DFT results

Calculations on the gas-phase dissociative ionization e⁻ + Rh(MeCp)(cod) → Rh(MeCp)⁺ + cod + 2 e⁻ (cod: 1,5-cyclooctadiene) with ωB97M-V//ωB97X-D3(BJ) (remark: not checked against measurements) yield a 0 K thermochemical threshold energy of 9.76 eV. With ωB97M-V//ωB97X-D3(BJ), we obtain for HfCl(OH)⁻ formation through loss of neutral OH in DEA to gaseous HfCl(OH)₂ (remark: not checked against measurements) a 0 K thermochemical threshold energy of 4.75 eV. Calculations on the gas-phase dissociative electron attachment e⁻ + SiHF2Br → SiHF2⁻ + Br with CCSD(T)//ωB97X-D3(BJ) (remark: not checked against measurements) yield a 0 K thermochemical threshold energy of 2.51 eV. With PBE0-D3(BJ)//ωB97X-D3(BJ), we obtain for the gas-phase dissociative electron attachment e⁻ + ZnMe2(NHMe2) → ZnMe(NHMe2)⁻ (as loosely held pieces) + CH3 (remark: not checked against measurements) a 0 K thermochemical threshold energy of 2.41 eV. Calculations on the gas-phase dissociative electron attachment e⁻ + Hthd → thd⁻ + H (parent molecule: 2,2,6,6-tetramethyl-3,5-heptanedione (enol), thd: the neutral radical of the 2,2,6,6-tetramethyl-3,5-heptanedionato ligand) with B2GP-PLYP-D3(BJ)//ωB97X-D3(BJ) (remark: not checked against measurements) yield a 0 K thermochemical threshold energy of 1.27 eV. Calculations on the gas-phase dissociative electron attachment e⁻ + SnMe3(NEt2) → SnMe2(NEt2)⁻ + CH3 with B2GP-PLYP-D3(BJ)//ωB97X-D3(BJ) (remark: not checked against measurements) yield a 0 K thermochemical threshold energy of 1.08 eV. With PBE0-D3(BJ)//ωB97X-D3(BJ), we obtain for the electron-attachment-induced cleavage of vapor-phase TaOBr₂ into neutral TaOBr and the atomic bromine anion (remark: not checked against measurements; a ground state's spin is unsure) a 0 K thermochemical threshold energy of 1.28 eV. Calculations on the SiH₃SiH⁺ + SiH₃ + 2e⁻ channel in electron ionization of gas-phase SiH(SiH₃)₂ with PBE0-D3(BJ)//ωB97X-D3(BJ) (remark: not checked against measurements) yield a 0 K thermochemical threshold energy of 10.88 eV. With B2GP-PLYP-D3(BJ)//ωB97X-D3(BJ), we obtain for the gas-phase ion-pair formation e⁻ + GaMe2Et → GaMe2⁺ + C2H5⁻ + e⁻ (remark: not checked against measurements) a 0 K thermochemical threshold energy of 9.19 eV. With B2GP-PLYP-D3(BJ)//ωB97X-D3(BJ), we obtain for V(OH)⁻ formation through loss of neutral OH in DEA to gaseous V(OH)₂ (remark: not checked against measurements) a 0 K thermochemical threshold energy of 4.56 eV. Calculations on the gas-phase dissociative electron attachment e⁻ + SiMe(NC4H8) → Si(NC4H8)⁻ + CH3 (ligand: pyrrolidino) with PBE0-D3(BJ)//ωB97X-D3(BJ) (remark: not checked against measurements; a ground state's spin is unsure) yield a 0 K thermochemical threshold energy of 2.73 eV. Calculations on the gas-phase dissociative ionization e⁻ + CF3CH2CF3 → CF3CH2 + CF3⁺ + 2 e⁻ (parent molecule: 1,1,1,3,3,3-hexafluoropropane) with PBE0-D3(BJ)//ωB97X-D3(BJ) yield a 0 K thermochemical threshold energy of 13.07 eV.